DFT results

rhombohedral InTlO3 in R-3 | r2SCAN | enthalpy of formation -1.29 eV atom⁻¹
trirutile TiLi2F6 | r2SCAN | enthalpy of formation -3.51 eV atom⁻¹